Calculated properties

diamond cubic Si (Fd-3m), C on Si's site next to N on Si's site, charge 0, spin 1/2, about C3v symmetry, nucleus: Si with 1 C at 1.90 Å and 3 Si at 2.38 to 2.41 Å, 1.9 Å from the atom with the most spin, mean of 3 alike; DD-PBE0 on HSE06 geometries (remark: sensitive to the k-mesh); site spin magnetisation (Voronoi-cell integration) 0.010 electrons
alpha-quartz silica, Li(i)-V(Si) complex, charge -2, spin 1/2, about C1 symmetry, nucleus: Si with 4 O at 1.60 to 1.64 Å, 1.6 Å from the atom with the most spin; DD-PBE0 on HSE06 geometries (remark: HSE06, which gave the structure, may spread the hole too far); site spin magnetisation (Voronoi-cell integration) 0.002 electrons